Calculations on gaseous BMe3 (name: trimethylborane) with binary-encounter-Bethe (BEB) theory on G0W0 levels//ωB97X-D3(BJ) (remark: not checked against measurements) yield a 12 eV total electron ionisation (EI) cross-section of 0.160 Å², a 15 eV total electron ionisation (EI) cross-section of 1.15 Å², a 20 eV total electron ionisation (EI) cross-section of 4.06 Å², a 30 eV total electron ionisation (EI) cross-section of 8.11 Å², a 50 eV total electron ionisation (EI) cross-section of 11.2 Å² and a 70 eV total electron ionisation (EI) cross-section of 11.8 Å².

With binary-encounter-Bethe (BEB) theory on G0W0 levels//ωB97X-D3(BJ), we obtain for gaseous Lu(OH)3 (name: trihydroxolutetium) (remark: not checked against measurements) a 12 eV total electron ionisation (EI) cross-section of 0.355 Å², a 15 eV total electron ionisation (EI) cross-section of 1.56 Å², a 20 eV total electron ionisation (EI) cross-section of 3.51 Å², a 30 eV total electron ionisation (EI) cross-section of 6.11 Å², a 50 eV total electron ionisation (EI) cross-section of 8.78 Å² and a 70 eV total electron ionisation (EI) cross-section of 9.80 Å².

With binary-encounter-Bethe (BEB) theory on G0W0 levels//ωB97X-D3(BJ), we obtain for gaseous PO(OMe) (name: methoxooxophosphorus) (remark: not checked against measurements) a 12 eV total electron ionisation (EI) cross-section of 0.0867 Å², a 15 eV total electron ionisation (EI) cross-section of 0.801 Å², a 20 eV total electron ionisation (EI) cross-section of 2.59 Å², a 30 eV total electron ionisation (EI) cross-section of 5.49 Å², a 50 eV total electron ionisation (EI) cross-section of 8.16 Å² and a 70 eV total electron ionisation (EI) cross-section of 8.92 Å².

With binary-encounter-Bethe (BEB) theory on G0W0 levels//ωB97X-D3(BJ), we obtain for gaseous TiF4(NHMe2) (name: (dimethylamine)tetrafluorotitanium) (remark: not checked against measurements) a 12 eV total electron ionisation (EI) cross-section of 0.0353 Å², a 15 eV total electron ionisation (EI) cross-section of 0.419 Å², a 20 eV total electron ionisation (EI) cross-section of 3.25 Å², a 30 eV total electron ionisation (EI) cross-section of 8.26 Å², a 50 eV total electron ionisation (EI) cross-section of 13.3 Å² and a 70 eV total electron ionisation (EI) cross-section of 15.2 Å².

With binary-encounter-Bethe (BEB) theory on G0W0 levels//ωB97X-D3(BJ), we obtain for gaseous HfCl4(SMe2) (name: tetrachloro(dimethyl sulfide)hafnium) (remark: not checked against measurements) a 12 eV total electron ionisation (EI) cross-section of 0.485 Å², a 15 eV total electron ionisation (EI) cross-section of 4.05 Å², a 20 eV total electron ionisation (EI) cross-section of 10.9 Å², a 30 eV total electron ionisation (EI) cross-section of 19.9 Å², a 50 eV total electron ionisation (EI) cross-section of 26.7 Å² and a 70 eV total electron ionisation (EI) cross-section of 27.7 Å².

Calculations on gaseous ZrCl4(AsH3) (name: (arsine)tetrachlorozirconium) with binary-encounter-Bethe (BEB) theory on G0W0 levels//ωB97X-D3(BJ) (remark: not checked against measurements) yield a 12 eV total electron ionisation (EI) cross-section of 0.332 Å², a 15 eV total electron ionisation (EI) cross-section of 3.51 Å², a 20 eV total electron ionisation (EI) cross-section of 9.52 Å², a 30 eV total electron ionisation (EI) cross-section of 17.0 Å², a 50 eV total electron ionisation (EI) cross-section of 22.4 Å² and a 70 eV total electron ionisation (EI) cross-section of 23.1 Å².

Calculations on gaseous ScCl2(OMe) (name: dichloro(methoxo)scandium) with binary-encounter-Bethe (BEB) theory on G0W0 levels//ωB97X-D3(BJ) (remark: not checked against measurements) yield a 12 eV total electron ionisation (EI) cross-section of 0.213 Å², a 15 eV total electron ionisation (EI) cross-section of 2.33 Å², a 20 eV total electron ionisation (EI) cross-section of 5.85 Å², a 30 eV total electron ionisation (EI) cross-section of 10.6 Å², a 50 eV total electron ionisation (EI) cross-section of 14.4 Å² and a 70 eV total electron ionisation (EI) cross-section of 15.2 Å².